DFT results

Cu adatom on pseudomorphic 2 ML Ag/W(110); r2SCAN+rVV10 (remark: a lower site may have been missed; the added element's arrangement is assumed); adatom–Ag bond length (shortest) at the lowest-barrier diffusion transition state 2.47 Å; height above the topmost atom of the clean surface at the saddle point of the lowest-barrier hop 1.94 Å; Bader charge at the transition state for the most favourable hop 0.03 e; unsigned Hirshfeld spin moment of the adatom in the transition state for the easiest hop 0.00 μB